Computed values

According to r2SCAN+rVV10, ZrRhZn in Cmcm has a formation energy of -0.73 eV per atom.
According to Quantum ESPRESSO (PBE), 2H-BN (thickness 9 µm, doping 2e15 cm⁻³) (remark: an upper limit) has a log10 of the tunnelling current at breakdown of -20 A/cm².
At the r2SCAN+rVV10 level, a (11-20)-oriented wurtzite aluminum nitride surface shows a surface energy of 2.71 J/m².
At the DD-RSH-CAM with spin-orbit coupling level, MgCs3ICl4 in I4/mcm, #140 shows a calculated excess of the least direct gap over the band gap by DD-RSH-CAM of 0.00 eV.
According to a fit to the RPA's screening (on r2SCAN's bands), ZnK2O2 in Ibam, #72 has an inverse range of the screening of 1.35 Å⁻¹.
According to r2SCAN+rVV10, a (001)-oriented Pt2CsB2 surface in I4/mmm, #139 has a work function of 1.67 eV.
At the DFT-r2SCAN level, antiperovskite AlTb3C shows a density of 7.26 g/cm³ and a states at Fermi level of 0.137 per eV per atom.
At the DFT-r2SCAN level, Cd2S2O7 in Pm, #6 shows a density of 4.71 g/cm³, an energy above competing phases of 73 meV/atom and a cohesive energy of 3.97 eV/atom.